DFT results

We ran HSE06 hybrid DFT on As₂SO₈ (No. 9) and found that its computed energy gap is 3.68 eV.

When zinc-blende CdS (F-43m) is calculated with an optimally tuned hybrid with spin-orbit coupling, the computed energy gap is 2.59 eV. As measured, it has a band gap of 2.4 eV (zincblende, 300 K, direct).

When Cs₅TlSc₂B₄O₁₂ (No. 164) is calculated with DD-r2SCANH with spin-orbit coupling, the computed energy gap is 5.25 eV.

When In₇Tl₆KS₁₄ (No. 148) is calculated with HSE06 hybrid DFT, the computed energy gap is 1.51 eV.

We ran HSE06 hybrid DFT on Ga₃La₂KGeAs₄O₂ (No. 11) and found that its computed energy gap is 0.79 eV.

We ran DD-RSH-CAM with spin-orbit coupling on ordered SbBr₂.₅Cl₀.₅ (No. 1) and found that its computed energy gap is 3.16 eV.

When Be₅ZnO₆ (No. 157) is calculated with r2SCAN meta-GGA, the computed energy gap is 5.81 eV.

We ran r2SCAN meta-GGA on PaB₄ (No. 127) and found that its computed energy gap is 0.00 eV.

We ran DD-RSH-CAM with spin-orbit coupling on HgWAsPSe2 (P3m1) and found that its computed energy gap is 1.00 eV.

We ran DD-r2SCANH with spin-orbit coupling on W₂Sn₃O₉ (No. 14) and found that its computed energy gap is 4.20 eV.

We ran HSE06 hybrid DFT on Hg2Se5 (C2) and found that its computed energy gap is 1.69 eV.

We ran r2SCAN+rVV10 on Ta₅SiSb₂ (No. 140) and found that its computed energy gap is 0.00 eV.

When VAsO₃ (No. 148) is calculated with HSE06 hybrid DFT, the computed energy gap is 2.84 eV.

We ran r2SCAN meta-GGA on Ge₂Nb₂N₅ (No. 164) and found that its computed energy gap is 0.00 eV.

When GeSb2O5 (Cmc21) is calculated with PBE0, the computed energy gap is 4.36 eV.

We ran HSE06 hybrid DFT on Hf₂Au₃NaO₆ (No. 12) and found that its computed energy gap is 2.93 eV.